DFT (PBEsol) gives ordered NaI0.75Cl0.25 (Pm-3m) (remark: doubtful: the cell and its end members may not have kept one structure) a ΔE_mix vs. Fm-3m NaCl and Fm-3m NaI of 41.37 meV atom⁻¹.